DFT results

| formula | case | theory | lattice constant a [Å] | lattice constant b [Å] | lattice constant c [Å] | mean distance from the doped site to its 12 nearest neighbours [Å] | change in volume per atom [%] |
|---|---|---|---|---|---|---|---|
| alpha-TiPd | substitutional hafnium on the titanium site (Hf$_{Ti}$), 1 out of 16 | r²SCAN | 4.579 | 2.786 | 4.889 | 2.865 | 1.048 |